Computed values

r²SCAN predicts that the Si-F pair (Si on Al's site and F off-centre on a vacant Al site) in Al (Fm-3m) (108-atom host supercell) (remark: not checked against measurements; may include binding to the vacancy beside F; only an order of magnitude, with no vibrational entropy) has a log₁₀ Keq for the pairing reaction X + Y ⇌ XY at 100 °C (dilute limit, concentrations normalized per host atom) of 2.4 and a log₁₀ Keq for the pairing reaction X + Y ⇌ XY at 400 °C (dilute limit, concentrations normalized per host atom) of 1.8.
RPBE on rescaled r2SCAN geometries predicts that the Mg-O pair (Mg on Cu's site and interstitial O) in Cu (Fm-3m) (108-atom host supercell) (remark: not checked against measurements; only an order of magnitude, with no vibrational entropy) has a log₁₀ Keq for the pairing reaction X + Y ⇌ XY at 100 °C (dilute limit, concentrations normalized per host atom) of 10.7 and a log₁₀ Keq for the pairing reaction X + Y ⇌ XY at 400 °C (dilute limit, concentrations normalized per host atom) of 6.3.